Calculated properties

a-Ti48W12N40, structure obtained by quenching the liquid; DFT (PBEsol) (remark: a learned potential made the glass); shortest distance from W to the nearest W: 2.49 Å; shortest distance from W to the nearest N: 1.92 Å; shortest distance from W to the nearest Ti: 2.49 Å; shortest distance from N to the nearest N: 2.42 Å; shortest distance from N to the nearest Ti: 1.89 Å; shortest distance from Ti to the nearest Ti: 2.46 Å